Calculated properties

Q: What does RPBE on r²SCAN+rVV10 geometries give for one Al atom on free-standing monolayer 1H-WSe2 with O in place of one Se of the upper face (remark: the same calculation in r2SCAN+rVV10 missed its lab check)?
A: The depth of the deepest binding site below the free-atom energy (positive if bound) is 1.00 eV, the saddle-point energy for permeation relative to the free atom is 2.16 eV, the energy at the most stable site relative to an adatom on the pristine sheet is -0.62 eV and the transition-state energy for passing through the sheet, relative to an adatom on the pristine sheet is 2.54 eV.

Q: What does HSE06+rVV10 on r²SCAN+rVV10 geometries give for one Ir atom on suspended single-layer 1T-HfS$_2$ with a closest-spaced pair of V_S, one per face (remark: the same calculation in r2SCAN+rVV10 missed its lab check)?
A: The depth of the deepest binding site below the free-atom energy (positive if bound) is 8.21 eV, the saddle-point energy for permeation relative to the free atom is -5.83 eV, the energy at the most stable site relative to an adatom on the pristine sheet is -3.43 eV and the transition-state energy for passing through the sheet, relative to an adatom on the pristine sheet is -1.05 eV.